Computed values

We ran r²SCAN on chlorine substituting for oxygen in amorphous InGaZnO4 with a low density of 4.75 g/cm³ (charge +1, as a chloride ion, with Cl bonded to Ga at 2.40 Å, In at 2.49 Å, In at 2.77 Å) (remark: a learned potential made the glass) and found that its highest harmonic wavenumber of the defect with the host atoms frozen is 290 cm^-1 and its Bader effective charge of that Cl is -0.64 e.